RPBE on r²SCAN geometries run on tungsten in Pm-3n, No. 223, Mo solute (remark: the same calculation in r2SCAN missed its lab check on differences between solutes) finished: equilibrium activation energy of diffusion by vacancies, from its most stable site = 6.19 eV